Calculated properties

vdW-DF3-opt1 gives Y₂CuSe in Cmcm, no. 63 (remark: doubtful: it includes the strain energy of another functional's geometry) a ΔE_f of -1.1 eV/atom.
optB88-vdW predicts that AuSnAs in C2, no. 5 has a ΔE_f of 0.0 eV/atom.
PET-OMAD-S (machine-learned potential) gives Zn₃HgSe₂Te₂ in Cm, no. 8 a ΔE_f of -0.4 eV/atom.
PBEsol predicts that HfNbCS in P-6m2, no. 187 has a ΔE_f of -1.2 eV/atom.
r2SCAN predicts that LuZrCoNiAl in Pmm2 has a ΔE_f of -0.5 eV/atom.
HSE06 predicts that CuVO₃ in Cm, no. 8 (remark: doubtful: it includes the strain energy of another functional's geometry) has a ΔE_f of -1.8 eV/atom.
r2SCAN gives Ru₅Pt₄ in I4/mmm, no. 139 a ΔE_f of 0.0 eV/atom.
MACE-MPA-0 (machine-learned potential) gives Pt₃TiTeSe₇ in Cm, no. 8 (remark: doubtful: it includes the strain energy of another functional's geometry) a ΔE_f of -0.5 eV/atom.
HSE06 predicts that TiMoC₂ in R-3m, no. 166 (remark: doubtful: it includes the strain energy of another functional's geometry) has a ΔE_f of -0.5 eV/atom.
WC gives Cs3KV4N8 in P-4m2 a ΔE_f of -1.1 eV/atom.
r2SCAN predicts that Pb2SnS2Se in P-3m1 has a ΔE_f of -0.6 eV/atom.
LDA predicts that InAl₃P₂Sb₂ in P3m1, no. 156 (remark: doubtful: it includes the strain energy of another functional's geometry) has a ΔE_f of -0.3 eV/atom.